Task: estimate the r2SCAN with HSE06 band edges result for a ZrSi2/BAs (001) stack (remark: this method failed a lab check: a barrier's change between two contacts on one III–V crystal; this method failed a lab check: a barrier's change between two nitrides or other such compounds on Si or Ge).
Answer: electron barrier 1.30 eV and hole barrier 0.457 eV

Task: estimate the r2SCAN result for an ErSb/ZnS (110) stack.
Answer: interface energy -0.718 J/m²